Crystal & Space group & Case & Method & Remark & WF [eV] \\
\hline
PtPd2Te6 & R-3 & (10-11) surface, 11.3 Å film & HISS & - & 5.2 \\
(311)-oriented L12 Rh3Nb surface & - & 5.8 Å film & r2SCAN & - & 4.2 \\
(100)-oriented monoclinic In2ZnAg4 surface & C2/m & 17.4 Å film & r²SCAN+D3(BJ)-ATM & doubtful & 4.0 \\
(111)-oriented cubic WV surface & Fd-3m & 14.1 Å film & r2SCAN & - & 3.9 \\
(100)-oriented orthorhombic Al3Ta2 surface & Fdd2 & 9.1 Å film & BEEF-vdW & - & 4.4 \\
MgZr2As2 & P4/mbm & (100) surface, 14.6 Å film & PBEsol & - & 4.0 \\
(110)-oriented tetragonal PtRhW surface & I4mm & 9.7 Å film & r2SCAN & - & 4.9 \\
(11-20)-oriented hexagonal SnY2C surface & P6_3/mmc & 7.2 Å film & LDA & - & 2.6 \\
Ti3TaRu2 & P4/mmm & (110) surface, 6.5 Å film & PBEsol & - & 4.4 \\
Ba2Rh & P-3m1 & (11-20) surface, 11.1 Å film & mBEEF & - & 2.2 \\
(010)-oriented orthorhombic MoW2Nb surface & Immm & 9.0 Å film & AM05 & - & 4.2 \\
Y3Cu2Zn4 & C2/m & (001) surface, 7.6 Å film & PBEsol & - & 3.6 \\
(110)-oriented tetragonal SnMoTi surface & I4/mmm & 8.9 Å film & PBEsol & - & 4.5 \\
(100)-oriented monoclinic SnAgPd4 surface & C2/m & 4.2 Å film & r2SCAN & - & 4.5 \\
Ta2NbSi2 & P4/mbm & (100) surface, 6.7 Å film & MS-B86bl & - & 4.3 \\
Hf6In2N & P-3m1 & (0001) surface, 15.3 Å film & vdW-DF3-opt2 & - & 4.5 \\
(0001)-oriented trigonal Al2Ga4Ag2Mg3 surface & P-3m1 & 12.2 Å film & BEEF-vdW & doubtful & 4.2 \\
(100)-oriented tetragonal SnNi2Hf2 surface & P4_2/mnm & 14.0 Å film & HSE06 & - & 3.8 \\
(10-10)-oriented trigonal AlIn2As3 surface & P-3m1 & 16.9 Å film & PBEsol & - & 4.4 \\
(110)-oriented cubic Cu2ScMg surface & Fm-3m & 6.7 Å film & r²SCAN+D3(BJ) & - & 3.7 \\
(001)-oriented monoclinic Au2Ca5 surface & C2/c & 7.6 Å film & TASK & - & 2.3 \\
(100)-oriented tetragonal TiLaGe surface & P4/nmm & 4.1 Å film & HSE12s & - & 2.6 \\
InAu2Y & - & (11-20)-oriented film, about 9 Å thick (on the ordered crystal's own axes), with Cu for the outermost Au & PBEsol & - & 3.9 \\
(10-10)-oriented hexagonal Zn5Pd surface & P-62m & 4.1 Å film & r2SCAN & - & 3.8 \\